Calculated properties

Q: What does r²SCAN give for Hf3Pd2N (Cmmm)?
A: The energy of formation is -1.01 eV/atom.

Task: estimate the r²SCAN result for BaRh2Al9 (P6/mmm, #191).
Answer: energy of formation -0.61 eV/atom

Q: What does r²SCAN+rVV10 give for Ag14Sn2Te9 (P-1, #2)?
A: The energy of formation is -0.04 eV/atom.

Task: estimate the r²SCAN result for BaGeRuO5 (C2/c).
Answer: energy of formation -1.96 eV/atom

Task: estimate the r²SCAN+rVV10 result for Ta2CTe2 (R-3m, #166).
Answer: energy of formation -0.55 eV/atom

Task: estimate the r²SCAN result for AgZnF5 (P-1, #2).
Answer: energy of formation -1.72 eV/atom

Q: What does r²SCAN+rVV10 give for Ba3As2 (tribarium diarsenide) (R-3c, #167)?
A: The energy of formation is -1.28 eV/atom.

Task: estimate the r²SCAN+rVV10 result for BaCoGa (P4/nmm, #129).
Answer: energy of formation -0.13 eV/atom

Q: What does r²SCAN give for Sc2Co3Ge4 (Cmce, #64)?
A: The energy of formation is -0.48 eV/atom.

Task: estimate the r²SCAN result for Co2FeSe4 (C2/m, #12).
Answer: energy of formation -0.30 eV/atom

Q: What does r²SCAN+U give for Hg2NiPoO6 (R-3)?
A: The energy of formation is -0.72 eV/atom.

Q: What does r²SCAN give for Y2Pt3GaAl4 (P-4m2, #115)?
A: The energy of formation is -1.06 eV/atom.

Task: estimate the r²SCAN result for Sr2Cu2Ga3 (C2/m).
Answer: energy of formation -0.33 eV/atom

Q: What does r²SCAN give for Zr4InBi2 (I-42d)?
A: The energy of formation is -0.38 eV/atom.

Q: What does r²SCAN+U give for LaUMoO6 (P-31c)?
A: The energy of formation is -3.07 eV/atom.

Task: estimate the r²SCAN result for MgPd12Au3 (P4/mmm).
Answer: energy of formation -0.17 eV/atom

Q: What does r²SCAN give for Y2MgSnO6 (R3, #146)?
A: The energy of formation is -3.06 eV/atom.

Task: estimate the r²SCAN result for CoNi8Sn2S2 (I-4m2, #119).
Answer: energy of formation -0.21 eV/atom

Task: estimate the r²SCAN+rVV10 result for Ge3TeSe2 (Cmc21, #36).
Answer: energy of formation -0.04 eV/atom

Q: What does r²SCAN give for BaPtO3 (barium platinate) (C2/m, #12)?
A: The energy of formation is -1.71 eV/atom.

Task: estimate the r²SCAN result for Ta3Mn (P4/mmm, #123).
Answer: energy of formation -0.02 eV/atom

Q: What does r²SCAN+rVV10 give for Sn2AsTe (R-3m)?
A: The energy of formation is -0.15 eV/atom.

Q: What does r²SCAN give for K3IrF8 (I4/mmm, #139)?
A: The energy of formation is -2.37 eV/atom.

Q: What does r²SCAN give for Sr3Bi2V3O14 (P-1, #2)?
A: The energy of formation is -2.55 eV/atom.

Q: What does r²SCAN give for RbBi(SeO4)2 (P-3)?
A: The energy of formation is -1.09 eV/atom.

Task: estimate the r²SCAN result for Ti2SnS4 (C2/m, #12).
Answer: energy of formation -1.25 eV/atom

Q: What does r²SCAN give for CaAg4ZnIn2 (R-3m)?
A: The energy of formation is -0.14 eV/atom.

Q: What does r²SCAN give for ScZr2InC (P4/mmm, #123)?
A: The energy of formation is -0.70 eV/atom.

Q: What does r²SCAN give for LaNi2Cu4 (I4/mmm)?
A: The energy of formation is -0.08 eV/atom.

Task: estimate the r²SCAN result for CrMnRh6 (P-6m2).
Answer: energy of formation -0.17 eV/atom

Task: estimate the r²SCAN result for La5AuZn4 (P4/mmm, #123).
Answer: energy of formation -0.43 eV/atom

Task: estimate the r²SCAN result for Ti2VAl (Cmcm, #63).
Answer: energy of formation -0.29 eV/atom